As2OS2 (P4/nmm) by vdW-DF-cx -> mass per unit volume 4.62 g cm⁻³, energy relative to the most stable decomposition products 152 meV/atom
Cu2S3SiTeZn (Pmn21) by r²SCAN -> mass per unit volume 4.66 g cm⁻³, energy relative to the most stable decomposition products 62 meV/atom, cohesive energy E_c 3.64 eV atom⁻¹
In2PdSr (Cmcm) by r²SCAN -> mass per unit volume 7.12 g cm⁻³, energy relative to the most stable decomposition products -28 meV/atom, cohesive energy E_c 3.37 eV atom⁻¹, DOS at the Fermi level 0.40 per eV per atom
Ca2N3V (C2/c) by r²SCAN -> mass per unit volume 3.43 g cm⁻³, energy relative to the most stable decomposition products -144 meV/atom, cohesive energy E_c 5.28 eV atom⁻¹
Fe3Si2V (C2/m), no spin by r²SCAN -> mass per unit volume 7.16 g cm⁻³, cohesive energy E_c 4.94 eV atom⁻¹, DOS at the Fermi level 0.85 per eV per atom
La4O19Os6 (I23) by r²SCAN -> mass per unit volume 8.97 g cm⁻³, energy relative to the most stable decomposition products -27 meV/atom, cohesive energy E_c 6.18 eV atom⁻¹, DOS at the Fermi level 0.03 per eV per atom
lanthanum arsenate (I41/a) by r2SCAN+rVV10 -> mass per unit volume 5.83 g cm⁻³, energy relative to the most stable decomposition products -203 meV/atom, cohesive energy E_c 5.77 eV atom⁻¹
Mg2P4SiSn (I-4) by r2SCAN+rVV10 -> mass per unit volume 2.92 g cm⁻³, energy relative to the most stable decomposition products 4 meV/atom, cohesive energy E_c 3.72 eV atom⁻¹